Simulation summary

r2SCAN with HSE06 band edges gives Cr at the Al position in sapphire (Al2O3) (remark: further charges may be stable) a double acceptor level (−/2−) above E_v of 7.86 eV and a double acceptor level (−/2−) below E_c of 0.24 eV.